Computed values

Crystal, Symmetry, Method, Result, experiment
AlCoCaO4, Pnma, DFT-HSE06, computed direct gap Eg^dir 3.91 eV, -
calcite-type ScBO3, -, HSEsol, computed direct gap Eg^dir 6.33 eV; crystal density 3.52 g/cm^3; formation energy with respect to competing phases 10 meV/atom, density 3.45 g/cm³ (calcite type)
NbBiNa2O6, R3, DFT-HSE06, computed direct gap Eg^dir 2.88 eV, -
PdRb2Si5S12, P4/n, DFT-HSE06, computed direct gap Eg^dir 2.70 eV, -
BeCa2N2, Ibam, DFT-HSE06, computed direct gap Eg^dir 2.77 eV, -
In4CdP4Se, R3m, DFT-HSE06, computed direct gap Eg^dir 1.25 eV; bandgap calculated with spin–orbit coupling (SOC) 1.21 eV, -
ZrHf2O6, Pca21, DFT-HSE06, computed direct gap Eg^dir 5.92 eV, -
Mo8HgBa23O48, P-1, r2SCANh, computed direct gap Eg^dir 3.18 eV; crystal density 6.16 g/cm^3, -